First-principles data

- Mg2IrIn3 in P63/mmc: DFT (r2SCAN) mean Mg Bader volume 8.1 Å3, mean Ir Bader volume 31.8 Å3, mean In Bader volume 25.9 Å3
- monoclinic Zn2As2O7 (zinc pyroarsenate) in C2/c: DFT (r2SCAN) mean Zn Bader volume 9.7 Å3, mean As Bader volume 7.5 Å3, mean O Bader volume 14.5 Å3
- trigonal O6SnTeZn in P-31c: DFT (r2SCAN) mean Zn Bader volume 8.3 Å3, mean Sn Bader volume 10.2 Å3, mean Te Bader volume 8.3 Å3, mean O Bader volume 12.3 Å3
- tetragonal CoPd9V2 in P4/mmm: DFT (r2SCAN) mean V Bader volume 10.0 Å3, mean Co Bader volume 11.4 Å3, mean Pd Bader volume 15.8 Å3